Fe$_{2}$CoNi [P4/mmm] was studied in PBEsol, where its theoretical density equals 8.868 g/cc, its ⟨d$_{NN}$⟩ equals 2.471 Å, its length of lattice vector a equals 2.474 Å, its lattice parameter c equals 7.015 Å and its average Ni-site bond length (12 nearest neighbors) equals 2.481 Å.